DFT results

methylated amorphous SiO2 with 2.8 Si-CH3/nm² and 1.4 OH/nm² (model of SiOCH), inhibitor layer of FC6H4NH2 (bound by FC6H4NH2 → C6H5NF* + H*, opening a bond of the surface), in-plane cell area 1.45 nm²; optB88-vdW//r2SCAN+rVV10 (remark: r2SCAN+rVV10 missed its lab check on layers' densities and losses; one patch of a glass that a learned potential made; the slab may have a lower form; this layer may not form); saturation uptake per unit area, until sites run out or further molecules gain over 0.7 eV less than the first 3.4 molecules per nm²